Computed values

* NH3(ads) → NH2(ads) + H(ads) on Ir(111) at a Cl precoverage of 7.8 nm⁻², 1.03 nm² cell: harmonic transition-state theory on optB88-vdW//rev-vdW-DF2 (remark: the same calculation in rev-vdW-DF2 missed its lab check on clean surfaces' barriers; the layer rearranges into a higher form than its reference, and a lower one may exist; the search may have missed a lower arrangement of the layer) log₁₀ of the forward rate constant kf (s⁻¹) at 200 °C -6.2, log₁₀ of the forward rate constant kf (s⁻¹) at 300 °C -2.7, log₁₀ of the forward rate constant kf (s⁻¹) at 400 °C -0.3, log10 of the reverse rate coefficient in s⁻¹ per surface site at 300 °C, for unit coverages of the reacting species 9.3, log₁₀ of the reaction probability per gas-surface collision at 300 °C, without blocking by the layer -6.4
* amorphous In-Ga oxide (In:Ga = 2:1), O atom (bonded to 3 In and 1 Ga; 3.47 Å from the defect) at an O vacancy (charge +2; the missing O was bonded to 2 In and 1 Ga; nearest metals Ga at 2.0 Å, In at 2.3 Å, In at 2.6 Å, Ga at 2.9 Å and Ga at 3.7 Å): r2SCAN (remark: not checked against measurements; a learned potential made the glass; without the cell's charged background, about 0.2 eV higher per unit of positive charge; with the core hole its sign may differ) O 1s binding energy shift without final-state effects, relative to the O average in the defect-free film -0.16 eV, initial-state contribution to the O 1s binding energy shift, referenced to the same atom with no defect present 0.05 eV
* β-silicon nitride in P63/m, boron at the silicon position next to the nitrogen vacancy, on the N site with 3 Si neighbours at a mean 1.73 Å, net spin 1 μB at charge -1 and 0 μB at charge -2: HISS (remark: one charge is never the lowest (negative U); the pair isn't bound at some charges; such values missed their lab check) Franck–Condon relaxation energy in charge state -1 after a vertical transition from charge state -2 2.23 eV, Franck–Condon relaxation energy in charge state -2 after a vertical transition from charge state -1 1.93 eV
* SiH3SiH2 adsorbed on Si-terminated IrSi(011) (axes b < a < c) precovered with 4.4 PF3 per nm², 1.57 nm² cell: optB88-vdW//rev-vdW-DF2 (remark: the same calculation in rev-vdW-DF2 missed its lab check on clean surfaces; the surface itself rearranges; a bond is so stretched that an adsorbate may be little more than its pieces) E_form using SiH4 gas and H2 gas as references -0.35 eV
* N substituting for O, with F added, near the a-Al2O3/a-InGaZnO4 interface, 0.2 Å into the amorphous InGaZnO4 from interface 1: HISS (remark: one site in one model; a metastable level in HSE06; includes a wider rearrangement of the stack; an unsure charge correction; its depth differs with its charge; the same calculation in HSE06 missed its lab check) defect level (+6/+5) above EV of a-InGaZnO4 2.15 eV
* a-GaZnO (Ga:Zn = 1:1), O atom (bonded to 1 Ga and 3 Zn; 3.03 Å from the defect) at an O vacancy (charge +2; the missing O was bonded to 2 Ga and 1 Zn; nearest metals Zn at 1.8 Å, Ga at 2.0 Å, Ga at 2.4 Å, Ga at 3.0 Å and Zn at 3.2 Å): HSE06 on r2SCAN geometries (remark: such values missed their lab check; a learned potential made the glass) C_Q(¹⁷O) 3.94 MHz
* nitrogen on the oxygen site near the interface of a-Al2O3 on a-InGa3Zn2O8, 1.8 Å into the amorphous Al2O3 from interface 1, at a site bonded to 2 Al + 1 Ga: HSE06 (remark: one site in one model) integrated spin density in charge state +2 1 μB, closest-neighbor bond length of the N atom, to O, charge state +2 1.335 Å, IAO charge on the nitrogen atom (q = +2) -0.30 e, peak single-atom spin from Hirshfeld population analysis, on N, in the +2 charge state 0.60 μB
* amorphous-phase Ga2O3, O atom (bonded to 3 Ga; 2.81 Å from the defect) at interstitial H (charge -1; as H on metal; nearest metals Ga at 1.6 Å, Ga at 2.0 Å, Ga at 2.7 Å, Ga at 2.9 Å and Ga at 2.9 Å): r2SCAN (remark: not checked against measurements; a learned potential made the glass; usually not the lowest form at this charge; without the cell's charged background, about 0.2 eV higher per unit of positive charge; with the core hole its sign may differ) O 1s binding energy shift without final-state effects, relative to the O average in the defect-free film -0.12 eV, initial-state contribution to the O 1s binding energy shift, referenced to the same atom with no defect present -0.19 eV
* W60B15N25 in amorphous form, melt-quenched: PBEsol (remark: some light atoms bonded to each other; a learned potential made the glass) characteristic distance from B to its nearest B neighbour 1.87 Å, typical nearest-neighbor distance dNN from B sites to N atoms 2.94 Å, typical nearest-neighbor distance dNN from B sites to W atoms 2.22 Å, characteristic distance from N to its nearest N neighbour 2.63 Å, typical nearest-neighbor distance dNN from N sites to W atoms 2.01 Å, characteristic distance from W to its nearest W neighbour 2.67 Å
* NbN in P-6m2, Rh on N's site: RPBE on r2SCAN geometries (remark: not checked against measurements) solution energy of Rh relative to bulk Rh and N2 7.88 eV
* (001)-oriented polar orthorhombic Hf0.5Zr0.5O2 (space group Pca2_1) between short-circuited oxygen-terminated IrO2(100) electrodes, 8 cation planes thick, ordered alloy, rutile IrO2 strained to fit the film, abrupt single-domain model, polarization counted from cubic fluorite, with 1/2 O removed and 1/2 F added for each outermost cation at its top interface: PBEsol on r2SCAN+rVV10 geometries (remark: not checked against measurements; an electrode reconstructed) difference in average electron barrier height of the two interfaces (polarization up minus down) 0.56 eV, energy per unit area for upward polarization relative to downward 0.29 J/m²
* hydroxylated hexagonal La2O3(0001) with a surface OH concentration of 10.0 × 10¹⁴ cm⁻², C atom (bonded to H and 2 C) of intact adsorbed hexafluoroacetylacetone (enol), coverage 0.83 per nm²: r2SCAN+rVV10 (remark: one of several forms of this termination; the surface is metastable, as it has a lower form; a bond of the surface opens) C–H bond length 1.08 Å, shortest C–C bond length 1.36 Å, longest C–C bond length 1.51 Å, vertical distance above the highest heavy atom of the adsorbate-free surface 1.8 Å
* bixbyite indium oxide in Ia-3, tellurium at the oxygen position, net spin 0 μB at charge +6 and 1 μB at charge +5, in a metastable form at charge +6: HSE06 (remark: it has rearranged away from the named sites; a lower state was found; one charge is never the lowest (negative U); an unsure charge correction; one vibration describes it poorly; the host also self-traps holes; from an extrapolated curve; such barriers missed their lab check, and real ones can be far lower) non-radiative hole-capture barrier by Marcus theory, starting from charge state +5 0.02 eV
* surface-hydroxylated m-HfO2(-111) (2.3 OH_t and 2.3 OH_br per nm²), surface Hf atom (bonded to 6 O, and to O of the adsorbate; 1.6 Å below the adsorbate-free surface's top heavy atom; one of 3 alike) beside intact adsorbed Co(CO)3(NO), coverage 0.76 per nm²: HSE06 ΔSCF on r2SCAN+rVV10 geometries (remark: its lab check passed, but had no case like this; its calibration, in a metal, may not carry over; a bond of the surface opens; less sure for a transition metal in a compound) Hf 4f7/2 BE (vs. E_vac of the adsorbate-free surface, one-point calibration to experiment) 21.53 eV
* reaction Ni(dmap)2* + H* → Ni(dmap)* + Hdmap* on Ni/Si-terminated NiSi(111), Hdmap: 1-dimethylamino-2-propanol, dmap: 1-dimethylamino-2-propoxide: r2SCAN+rVV10//rev-vdW-DF2 (remark: this method puts whole depositions too far uphill) reaction energy at infinite separation of the adsorbed species 0.35 eV
* the reaction H2O* + Cl* → HCl* + OH* on Ru(0001) precovered with 5.9 Cl per nm², 1.02 nm² cell: harmonic transition-state theory on rev-vdW-DF2 (remark: this method missed its lab check on clean surfaces' barriers) log10 k_fwd (s⁻¹ per site, unit coverages) at 200 °C -0.1, log10 k_fwd (s⁻¹ per site, unit coverages) at 300 °C 2.2, log10 k_fwd (s⁻¹ per site, unit coverages) at 400 °C 3.8, log10 of the reverse rate coefficient in s⁻¹ per surface site at 300 °C, for unit coverages of the reacting species 12.3
* CH on Se's site in free-standing monolayer PdSe2 (pentagonal): dielectric-dependent range-separated hybrid r2SCAN (remark: such values missed their lab check) (1+/0) charge transition level above the VBM 0.46 eV, (1+/0) charge transition level below the CBM 2.34 eV, CTL (+1/0) w.r.t. vacuum -5.84 eV, (0/1-) charge transition level above the VBM 1.20 eV, (0/1-) charge transition level below the CBM 1.61 eV, CTL (0/-1) w.r.t. vacuum -5.10 eV
* Al2O3/GaN(0001) stack, Ga atom (bonded to 1 O at 1.91 Å and 3 N at 1.95 to 1.97 Å; 5.2 Å from the defect's centre; 0.8 Å into the GaN from the interface at the Ga face (0001) of GaN) at a Ga vacancy (charge +3; 6.1 Å into the GaN from the interface at the Ga face (0001) of GaN) in a stack: r2SCAN ΔSCF on HSE06 geometries (remark: atoms' shifts narrowly missed their lab check; one small model of the interface; the glass has partly ordered; atoms move off their sites) Ga 2p CLS vs. the mean BE in the defect-free GaN interior 1.33 eV
* a-InGaO (In:Ga = 1:2), O atom (bonded to 4 In at 2.18 to 2.31 Å), defect-free, quenched sample 8: HSE06 on r2SCAN geometries (remark: such values missed their lab check; a learned potential made the glass) C_Q(¹⁷O) 4.94 MHz
* gaseous Zr(NCO)(NMe2)3⁻, doublet, anion of: tris(dimethylamido)(isocyanato)zirconium: ωB97X-D3(BJ) min. Zr-N distance (centre to ligand) 2.104 Å, longest Zr–N distance from the central atom to a ligand 2.194 Å, smallest angle between two Zr–N bonds at the same Zr atom 98 °, largest N–Zr–N bond angle 126 °
* ferroelectric lithium niobate, boron at the niobium position: HSE06 (remark: the carriers may be the host's own; a charge may not be stable; the host's gap is unsure) (4+/3+) charge transition level above the VBM 0.53 eV, (4+/3+) charge transition level below the CBM 4.60 eV
* single Ag atom adsorbed on W(100): PBEsol (remark: the same calculation in r2SCAN+rVV10 missed its lab check on metal adatoms) E_ads (vs. isolated atom, negative = bound) -3.418 eV
* a-GaZnO (Ga:Zn = 1:5), Zn atom (bonded to 4 O; 3.99 Å from the defect) at an O vacancy (charge +2; the missing O was bonded to 1 Ga and 3 Zn; nearest metals Zn at 2.3 Å, Zn at 2.4 Å, Zn at 2.5 Å, Ga at 3.1 Å and Zn at 3.4 Å): LAK on r2SCAN geometries (remark: such values missed their lab check; a learned potential made the glass; includes a lasting rearrangement of the glass) ⁶⁷Zn C_Q -15.5 MHz
* (111) face of silicon with all top-layer atoms singly terminated by OH, etch step (*Si)3Si(OH) + HF(g) → (*Si)2SiF(OH) + *SiH (HF breaking the Si-Si back bond), 1.15 nm² cell: transition-state theory on HSE06-D3(BJ)//r2SCAN+rVV10 (remark: r2SCAN+rVV10 missed its lab check on barriers) common logarithm of the rate in s⁻¹ per empty site for crossing the barrier from the gas at 1 Torr and 250 °C -8.8, common logarithm of the rate in s⁻¹ per empty site for crossing the barrier from the gas at 1 Torr and 600 °C -4.2, log10 k (k in s⁻¹, reaction from the adsorbed state, 25 °C) -18.6, log10 k (k in s⁻¹, reaction from the adsorbed state, 250 °C) -5.1, log10 k (k in s⁻¹, reaction from the adsorbed state, 600 °C) 2.2